DFT results

HgBeTe2 (space group I-42d) (carriers: electrons) was studied in a model fitted to full electron-phonon transport (PBEsol, on bands fitted to HSE06's, with spin-orbit coupling), where its optimal orientation-averaged n-type S²σ from a model fitted to full e-ph matrix elements equals 11 μW/(cm K²). orthorhombic zinc germanium dinitride (space group Pna2<sub>1</sub>) was studied in a model fitted to full electron-phonon transport (PBEsol, on bands fitted to HSE06's), where its optimal orientation-averaged n-type S²σ from a model fitted to full e-ph matrix elements equals 12 μW/(cm K²). alpha-magnesium dihydride (carriers: electrons) was studied in a model fitted to full electron-phonon transport (PBEsol, on bands fitted to HSE06's), where its optimal orientation-averaged n-type S²σ from a model fitted to full e-ph matrix elements equals 23 μW/(cm K²). MgSnSb2 (space group I-42d) (carriers: electrons) was studied in a model fitted to full electron-phonon transport (PBEsol, on bands fitted to HSE06's, with spin-orbit coupling), where its optimal orientation-averaged n-type S²σ from a model fitted to full e-ph matrix elements equals 27 μW/(cm K²). trigonal Cs<sub>3</sub>NdSb<sub>2</sub>O<sub>6</sub> (space group P-3m1) was studied in a model fitted to full electron-phonon transport (PBEsol, on bands fitted to HSE06's), where its optimal orientation-averaged n-type S²σ from a model fitted to full e-ph matrix elements equals 3.5 μW/(cm K²). Within a model fitted to full electron-phonon transport (PBEsol, on bands fitted to HSE06's), rutile GeO2 (space group P42/mnm) (carriers: electrons) is found to have an optimal orientation-averaged n-type S²σ from a model fitted to full e-ph matrix elements of 6.0 μW/(cm K²). CaGa2O4 (space group P21/m) (carriers: electrons) was studied in a model fitted to full electron-phonon transport (PBEsol, on bands fitted to HSE06's), where its optimal orientation-averaged n-type S²σ from a model fitted to full e-ph matrix elements equals 3.9 μW/(cm K²). Within a model fitted to full electron-phonon transport (PBEsol, on bands fitted to HSE06's), orthorhombic MgZn<sub>2</sub>O<sub>3</sub> (space group Immm) (carriers: electrons) is found to have an optimal orientation-averaged n-type S²σ from a model fitted to full e-ph matrix elements of 4.3 μW/(cm K²). cubic NbFeSb (niobium iron antimonide) (space group F-43m) (carriers: electrons) was studied in a model fitted to full electron-phonon transport (PBEsol, on bands fitted to HSE06's), where its optimal orientation-averaged n-type S²σ from a model fitted to full e-ph matrix elements equals 42 μW/(cm K²). Within a model fitted to full electron-phonon transport (PBEsol, on bands fitted to HSE06's, with spin-orbit coupling), cubic LiTaCoGa (space group F-43m) (carriers: electrons) is found to have an optimal orientation-averaged n-type S²σ from a model fitted to full e-ph matrix elements of 23 μW/(cm K²). rhombohedral LiAsO<sub>3</sub> (lithium metaarsenate) (space group R3c) (carriers: electrons) was studied in a model fitted to full electron-phonon transport (PBEsol, on bands fitted to HSE06's), where its optimal orientation-averaged n-type S²σ from a model fitted to full e-ph matrix elements equals 5.0 μW/(cm K²). Within a model fitted to full electron-phonon transport (PBEsol, on bands fitted to HSE06's), rhombohedral PrBiO<sub>3</sub> (space group R3c) is found to have an optimal orientation-averaged n-type S²σ from a model fitted to full e-ph matrix elements of 6.3 μW/(cm K²). cubic SnGeBr<sub>8</sub> (space group F-43m) (carriers: electrons) was studied in a model fitted to full electron-phonon transport (PBEsol, on bands fitted to HSE06's), where its optimal orientation-averaged n-type S²σ from a model fitted to full e-ph matrix elements equals 2.4 μW/(cm K²). Within a model fitted to full electron-phonon transport (PBEsol, on bands fitted to HSE06's), zinc-blende boron monophosphide (carriers: both) is found to have an optimal orientation-averaged n-type S²σ from a model fitted to full e-ph matrix elements of 210 μW/(cm K²). Within a model fitted to full electron-phonon transport (PBEsol, on bands fitted to HSE06's), orthorhombic TlInF<sub>6</sub> (space group Pmn2<sub>1</sub>) (carriers: electrons) is found to have an optimal orientation-averaged n-type S²σ from a model fitted to full e-ph matrix elements of 1.4 μW/(cm K²). Within a model fitted to full electron-phonon transport (PBEsol, on bands fitted to HSE06's, with spin-orbit coupling), orthorhombic WMoS<sub>4</sub> (space group Pmma) (carriers: electrons) is found to have an optimal orientation-averaged n-type S²σ from a model fitted to full e-ph matrix elements of 6.3 μW/(cm K²). Within a model fitted to full electron-phonon transport (PBEsol, on bands fitted to HSE06's, with spin-orbit coupling), cubic LiNbIrGa (space group F-43m) (carriers: electrons) is found to have an optimal orientation-averaged n-type S²σ from a model fitted to full e-ph matrix elements of 43 μW/(cm K²). Within a model fitted to full electron-phonon transport (PBEsol, on bands fitted to HSE06's), CdZnSeS (space group R3m) is found to have an optimal orientation-averaged n-type S²σ from a model fitted to full e-ph matrix elements of 4.7 μW/(cm K²). Within a model fitted to full electron-phonon transport (PBEsol, on bands fitted to HSE06's), delafossite copper indium oxide (space group R-3m) (carriers: electrons) is found to have an optimal orientation-averaged n-type S²σ from a model fitted to full e-ph matrix elements of 6.5 μW/(cm K²). Within a model fitted to full electron-phonon transport (PBEsol, on bands fitted to HSE06's), tetragonal BaAg<sub>2</sub>O<sub>2</sub> (space group I4<sub>1</sub>/amd) (carriers: electrons) is found to have an optimal orientation-averaged n-type S²σ from a model fitted to full e-ph matrix elements of 3.2 μW/(cm K²). rhombohedral TlHoS<sub>2</sub> (space group R-3m) was studied in a model fitted to full electron-phonon transport (PBEsol, on bands fitted to HSE06's), where its optimal orientation-averaged n-type S²σ from a model fitted to full e-ph matrix elements equals 6.4 μW/(cm K²). TlTmTe2 (space group R-3m) (carriers: electrons) was studied in a model fitted to full electron-phonon transport (PBEsol, on bands fitted to HSE06's), where its optimal orientation-averaged n-type S²σ from a model fitted to full e-ph matrix elements equals 22 μW/(cm K²). Within a model fitted to full electron-phonon transport (PBEsol, on bands fitted to HSE06's, with spin-orbit coupling), tetragonal Na<sub>2</sub>PdH<sub>4</sub> (space group I4/mmm) (carriers: electrons) is found to have an optimal orientation-averaged n-type S²σ from a model fitted to full e-ph matrix elements of 4.9 μW/(cm K²). Within a model fitted to full electron-phonon transport (PBEsol, on bands fitted to HSE06's), NaPrCd2S4 (space group P-3m1) (carriers: electrons) is found to have an optimal orientation-averaged n-type S²σ from a model fitted to full e-ph matrix elements of 2.3 μW/(cm K²). tetragonal AgCuAl<sub>2</sub>S<sub>4</sub> (space group I-42m) was studied in a model fitted to full electron-phonon transport (PBEsol, on bands fitted to HSE06's), where its optimal orientation-averaged n-type S²σ from a model fitted to full e-ph matrix elements equals 6.9 μW/(cm K²). rhombohedral MgSnN<sub>2</sub> (magnesium tin nitride) (space group R-3m) (carriers: electrons) was studied in a model fitted to full electron-phonon transport (PBEsol, on bands fitted to HSE06's), where its optimal orientation-averaged n-type S²σ from a model fitted to full e-ph matrix elements equals 11 μW/(cm K²).